{"formula": "Rb5TaTl2As4", "sg": "Pnma", "xc": "r2SCAN+rVV10", "⟨V_Bader⟩(Rb) [Å³]": 29.6, "⟨V_Bader⟩(Ta) [Å³]": 18.0, "⟨V_Bader⟩(Tl) [Å³]": 38.6, "⟨V_Bader⟩(As) [Å³]": 41.4}
{"formula": "K2U2O7", "sg": "P21/c", "xc": "r²SCAN", "C11 [GPa]": 76.5, "C12 [GPa]": 40.0, "C13 [GPa]": 31.1, "C22 [GPa]": 138, "C23 [GPa]": 61.2, "C33 [GPa]": 181}